## AgAlSe2O8 in C2/m
GAM results
volume: 14.0 Å³ per atom

## Hf2Ta2C3N in Pmmm
PET-OMat-S (machine-learned potential) results
shear modulus (Hill average): 186.2 GPa
Young's modulus (Hill average): 454.4 GPa
Poisson's ratio (Hill average): 0.220
longitudinal speed of sound in a polycrystal: 6.175 km/s
transverse speed of sound in a polycrystal: 3.699 km/s
elastic Debye temperature: 536.3 K

## Fr2AgAu5S4 in P-1
HSE06 results
remark: doubtful: it includes the strain energy of another functional's geometry
formation energy: -0.53 eV per atom

## AlP in P42/mnm
GFN1-xTB (tight binding) results
remark: without LO-TO splitting
highest zone-center phonon frequency: 396 cm⁻¹

## CdZn2O3 in P63mc, at the lattice parameters of MgZn2O3
DD-r2SCANH results
calculated band gap: 2.11 eV

## Zr2PdAs3 in P-4m2
PBEsol results
volume: 18.3 Å³ per atom

## Na2TiTeO6 in R-3
CAM-B3LYP+SOC results
elastic constant C33: 306.6 GPa
elastic constant C44: 65.02 GPa
Poisson's ratio (Hill average): 0.275
longitudinal speed of sound in a polycrystal: 7.761 km/s
transverse speed of sound in a polycrystal: 4.323 km/s
elastic Debye temperature: 647.4 K

## RuPt5Al6 in C2/m
PBEsol results
remark: doubtful: it relaxed to a cell whose proportions differ from the given one's by over 8%
calculated band gap: 0.00 eV

## Zr4AgSnC2 in P-6m2
PBEsol results
shear modulus (Hill average): 59.72 GPa
Young's modulus (Hill average): 155.6 GPa
elastic constant C11: 242.5 GPa
elastic constant C12: 87.60 GPa
elastic constant C13: 77.03 GPa
elastic constant C33: 217.9 GPa

## ordered KCd0.5Zn0.5F3 in Fm-3m
PBEsol results
calculated smallest direct gap: 3.197 eV

## CaMn2P2 in P-3m1
PET-OMat-S (machine-learned potential) results
remark: without LO-TO splitting
highest zone-center phonon frequency: 372 cm⁻¹

## NbNiPt in C2/c, biaxial ε_∥ = +4.5%, (001) plane
HSEsol results
volume: 14.8 Å³ per atom